Calculated properties

compound; system; theory; remark; result
O3 adsorbed on bare NiAl(110); coverage 1.08 per nm², intact; r2SCAN+rVV10; "a lower site may have been missed; at best metastable, as a reacted form is lower in r2SCAN+rVV10"; "surface preparation energy (distortion to the adsorption geometry) 0.32 eV; molecular deformation energy on adsorption 1.67 eV; adsorbate-surface interaction energy E_int at the adsorbed geometry -6.23 eV; nonlocal dispersion contribution to the adsorption energy -0.22 eV; adsorption ΔZPE 0.02 eV; ω_max of the adsorbate (harmonic) 758 cm^-1"
surface reaction CCHNC_ads → CHC_ads + CN_ads at the Co/Si-terminated (100) surface of CoSi; -; harmonic transition-state theory on r2SCAN+rVV10//rev-vdW-DF2; "the same calculation in rev-vdW-DF2 missed its lab check on barriers; the slab's lower magnetic state isn't used"; "log10 of the rate constant of the forward reaction in s⁻¹ at 200 °C 3.5; log10 of the rate constant of the forward reaction in s⁻¹ at 300 °C 5.3; log10 of the rate constant of the forward reaction in s⁻¹ at 400 °C 6.6; log10 of the reverse rate constant in s⁻¹ at 300 °C, per site at unit coverages 6.2"
gas-phase reaction MoOF2 → MoF2 + O; -; r2SCAN-D4//PBE0-D3(BJ); not checked against measurements; 298 K enthalpy of reaction 669.1 kJ/mol
La_Hf in an MIM capacitor (orthorhombic Hf₀.₅Zr₀.₅O₂ insulator, TiN(111) electrodes); in Hf₀.₅Zr₀.₅O₂ (orthorhombic), d = 7.7 Å from the electrode surface plane at interface 2, site coordinated to 7 O, 6.3×10¹³ defects per cm²; HSE; "one site in one model; run without spin"; "defect-to-electrode electron transfer (Bader charge analysis) 0.00; shortest bond length of the La atom, to O 2.26 Å; atoms-in-molecules (AIM) net charge on the lanthanum atom 2.19 e"